tantalum (Im-3m, no. 229), zinc atoms randomly occupying tantalum lattice sites, 3.0 defects per 100 lattice sites, static lattice, directionally averaged by r2SCAN + Kubo-Greenwood on PBEsol geometries => residual (zero-temperature) resistivity 15.3 μΩ cm, residual electrical resistivity normalized by defect concentration 5.1 μΩ cm per % of sites
Cu (Fm-3m), randomly placed Ar atoms on Cu sites, 5.8 per 100 lattice sites, atoms at rest, averaged over directions by r2SCAN + Kubo-Greenwood on PBEsol geometries (remark: the lattice partly rebuilt itself on relaxing; a cell changed shape, which a film might not allow) => residual (zero-temperature) resistivity 31.8 μΩ cm, residual electrical resistivity normalized by defect concentration 5.5 μΩ cm per % of sites
RuAl (Pm-3m), randomly placed Ge atoms on Al sites, 25.0 per 100 lattice sites, or 50% of the Al sites, atoms at rest, averaged over directions by r2SCAN + Kubo-Greenwood on PBEsol geometries => residual (zero-temperature) resistivity 7.3 μΩ cm, residual electrical resistivity normalized by defect concentration 0.29 μΩ cm per % of sites
cobalt (P63/mmc, no. 194), boron atoms inserted at random interstitial positions, defect-to-lattice-site ratio 3.1:100, initial spin moments aligned parallel, no thermal displacements, directional average, majority and minority spin channels as parallel resistors by LDA + Kubo-Greenwood on PBEsol geometries (remark: not checked against measurements; the extrapolation to zero broadening is over 20% unsure; spin mixing could raise it; functionals differ widely on it) => residual (zero-temperature) resistivity 8.8 μΩ cm, residual electrical resistivity normalized by defect concentration 2.8 μΩ cm per % of sites
NiAl (Pm-3m), randomly placed Zr atoms on Al sites, 11.8 per 100 lattice sites, or 24% of the Al sites, atoms at rest, averaged over directions by PBEsol + Kubo-Greenwood => residual (zero-temperature) resistivity 91.4 μΩ cm, residual electrical resistivity normalized by defect concentration 7.8 μΩ cm per % of sites
ruthenium (P63/mmc, no. 194), platinum atoms randomly occupying ruthenium lattice sites, 12.0 defects per 100 lattice sites, static lattice, directionally averaged by PBEsol + Kubo-Greenwood => residual (zero-temperature) resistivity 15.7 μΩ cm, residual electrical resistivity normalized by defect concentration 1.3 μΩ cm per % of sites
aluminum (Fm-3m, no. 225), zirconium atoms randomly occupying aluminum lattice sites, 2.9 defects per 100 lattice sites, static lattice, directionally averaged by r2SCAN + Kubo-Greenwood on PBEsol geometries => residual (zero-temperature) resistivity 14.8 μΩ cm, residual electrical resistivity normalized by defect concentration 5.1 μΩ cm per % of sites
ditantalum nitride (P-3m1, no. 164), ruthenium atoms randomly occupying tantalum lattice sites, 12.1 defects per 100 lattice sites, i.e. 18% of the Ta sublattice, static lattice, directionally averaged by r2SCAN + Kubo-Greenwood on PBEsol geometries => residual (zero-temperature) resistivity 154 μΩ cm, residual electrical resistivity normalized by defect concentration 13 μΩ cm per % of sites
rhodium metal (Fm-3m, no. 225), fluorine atoms randomly occupying rhodium lattice sites, 2.9 defects per 100 lattice sites, static lattice, directionally averaged by PBEsol + Kubo-Greenwood (remark: many defects may have changed form on relaxing) => residual (zero-temperature) resistivity 10.8 μΩ cm, residual electrical resistivity normalized by defect concentration 3.7 μΩ cm per % of sites
Al2Ti (Cmmm), antisite disorder, long-range order parameter -0.01, where 1 is ordered and 0 random, begun with parallel moments, atoms at rest, averaged over directions, two spin channels in parallel by LDA + Kubo-Greenwood on PBEsol geometries (remark: not checked against measurements; spin mixing could raise it; relaxed without spin) => residual (zero-temperature) resistivity 145 μΩ cm
amorphous-phase Ru30Ta45C25, melt-quenched, static structure by r2SCAN + Kubo-Greenwood on PBEsol geometries (remark: this method missed its lab check on glasses; a learned potential made the glass) => ρ(T → 0) 188 μΩ cm
amorphous-phase Ru30W45N25, melt-quenched, static structure by r2SCAN + Kubo-Greenwood on PBEsol geometries (remark: this method missed its lab check on glasses; a learned potential made the glass) => ρ(T → 0) 177 μΩ cm
scandium trialuminide (Pm-3m, no. 221), germanium atoms randomly occupying aluminum lattice sites, 12.0 defects per 100 lattice sites, i.e. 16% of the Al sublattice, static lattice, directionally averaged by PBEsol + Kubo-Greenwood => residual (zero-temperature) resistivity 24.2 μΩ cm, residual electrical resistivity normalized by defect concentration 2.0 μΩ cm per % of sites
niobium (Im-3m, no. 229), nitrogen atoms inserted at random interstitial positions, 6.0 defects per 100 lattice sites, static lattice, directionally averaged by r2SCAN + Kubo-Greenwood on PBEsol geometries (remark: not checked against measurements) => residual (zero-temperature) resistivity 28.3 μΩ cm, residual electrical resistivity normalized by defect concentration 4.7 μΩ cm per % of sites
amorphous Rh65Ti35, melt-quenched, atoms at rest by r2SCAN + Kubo-Greenwood on PBEsol geometries (remark: this method missed its lab check on glasses; one sample is partly crystalline; a learned potential made the glass) => ρ(T → 0) 167 μΩ cm
titanium nitride (Fm-3m, no. 225), tantalum atoms randomly occupying titanium lattice sites, 2.9 defects per 100 lattice sites, i.e. 6% of the Ti sublattice, static lattice, directionally averaged by LDA + Kubo-Greenwood on PBEsol geometries (remark: the extrapolation to zero broadening is over 20% unsure; spin-orbit coupling, which is left out, could raise it) => residual (zero-temperature) resistivity 1.4 μΩ cm, residual electrical resistivity normalized by defect concentration 0.49 μΩ cm per % of sites